Formula, Space group, Case, Method, Remark, Result
Ga5Ir2, C2/c, "-3% strain along the [010] axis, no transverse cell relaxation", DFT-PBEsol, -, density of states N(E) averaged over approximately E_F ± 0.4 eV 0.191 states/eV per atom; energy difference ΔE with respect to the unstrained lattice 10.48 meV/atom; tension-positive uniaxial stress -7.221 GPa
AlGaNp, P6/mmm, "P6/mmm ordering, 20% unlike pairs", PBEsol+SOC, -, density of states N(E) averaged over approximately E_F ± 0.4 eV 1.379 states/eV per atom; maximum local spin moment 3.196 μ_B; maximum magnitude of the site-projected orbital moment 2.487 μ_B
Ge4Mn2SeTe5, C2/m, -, DFT-r2SCAN, not the ground state, density of states N(E) averaged over approximately E_F ± 0.4 eV 0.161 states/eV per atom; spin polarisation near the Fermi level -5.22 %; maximum local spin moment 4.356 μ_B
HfMg3Pd6Ti2, Cmmm, -, DFT-PBEsol, -, density of states N(E) averaged over approximately E_F ± 0.4 eV 0.856 states/eV per atom
NOTi4, I41md, -, DFT-PBEsol, -, density of states N(E) averaged over approximately E_F ± 0.4 eV 0.547 states/eV per atom
Al3Ga3N4Sb2, P3m1, -, DFT-HSE06, -, density of states N(E) averaged over approximately E_F ± 0.4 eV 0.151 states/eV per atom
Se8Sn3Ta, P-3m1, -, DFT-HSE06, -, density of states N(E) averaged over approximately E_F ± 0.4 eV 0.164 states/eV per atom
Al4In2N5Sb, P3m1, -, r2SCAN+D4, -, density of states N(E) averaged over approximately E_F ± 0.4 eV 0.101 states/eV per atom
Mo2O8Ta, P-3m1, -, DFT-HSE06, -, density of states N(E) averaged over approximately E_F ± 0.4 eV 0.220 states/eV per atom
CaAg2Se4, I41/a, at 1 GPa, LDA+SOC, -, density of states N(E) averaged over approximately E_F ± 0.4 eV 0.336 states/eV per atom
Al5Mn3, Cmmm, "(001) biaxial strain, ε = +0.75%", DFT-PBEsol, -, "density of states N(E) averaged over approximately E_F ± 0.4 eV 0.549 states/eV per atom; maximum local spin moment 2.326 μ_B; energy difference ΔE with respect to the unstrained lattice 0.846 meV/atom; average in-plane normal stress (+ tensile, − compressive) 1.477 GPa"
Cr11Si5, Pm-3m, -, r2SCAN+rVV10, doubtful, density of states N(E) averaged over approximately E_F ± 0.4 eV 0.549 states/eV per atom; spin polarisation near the Fermi level -93.29 %; maximum local spin moment 1.847 μ_B
C2O4Pd, P21/c, keeping the NiC2O4 lattice, DFT-r2SCAN, -, density of states N(E) averaged over approximately E_F ± 0.4 eV 0.222 states/eV per atom
NbS2Se2W, Pm, -, v2-sregTM, -, density of states N(E) averaged over approximately E_F ± 0.4 eV 0.368 states/eV per atom
Co4Fe3Si, I4/mmm, -, MS-PBEl, -, density of states N(E) averaged over approximately E_F ± 0.4 eV 0.464 states/eV per atom; spin polarisation near the Fermi level -31.57 %; maximum local spin moment 3.008 μ_B
MgPd2Zn, Pm-3m, -, MS0, "doubtful: the k-mesh, or the interpolation on it, may be too coarse", density of states N(E) averaged over approximately E_F ± 0.4 eV 0.335 states/eV per atom